Computed values

cubic CrN, Hf<sub>Cr</sub> defect, 25% Hf-doped by LDA (remark: not the ground state) => electronic DOS in a window of about ±0.4 eV centered on the Fermi energy 0.768 states/eV per atom, spin polarization near the Fermi level 52.71 %, net spin magnetic moment per cell 7.446 Bohr magnetons, largest local magnetic moment (spin contribution) 2.195 Bohr magnetons
WIr (space group P4/mmm), (110) surface, 7.8 Å film by PBEsol => surface energy per unit area 3.82 J/m2
Ga<sub>3</sub>Al<sub>2</sub>PSb<sub>4</sub>(11-20) slab (space group No. 160), 8.5 Å thick film by r²SCAN+SOC => theoretical smallest direct gap 1.278 eV
Ag<sub>2</sub>GeS<sub>3</sub>(010) slab (space group No. 44), 11.6 Å thick film by PBEsol => work function Φ 5.12 eV
Na<sub>3</sub>TlI<sub>4</sub> (space group No. 65), Te<sub>I</sub> defect (next to 5 Na and 1 Tl), 25% Te-doped by HSE06 => theoretical widest gap in the density of states around E<sub>F</sub> 2.841 eV, theoretical energy gap between occupied and unoccupied states 0.000 eV
YbCuAl<sub>2</sub> (space group No. 12) by r²SCAN+SOC (remark: doubtful: the average over energy may be far from the value at the Fermi level itself, and can even change the other way) => electronic DOS in a window of about ±0.4 eV centered on the Fermi energy 2.401 states/eV per atom
UTi2O6 (space group C2/m), Sc substituting for Ti, 1 in 8 by PBEsol => net spin magnetic moment per cell 6.999 Bohr magnetons, largest local magnetic moment (spin contribution) 1.330 Bohr magnetons
YRhAu2 (space group I-4m2), (100) surface, 10.4 Å film by LDA => electronic DOS in a window of about ±0.2 eV centered on the Fermi energy 0.495 states/eV per atom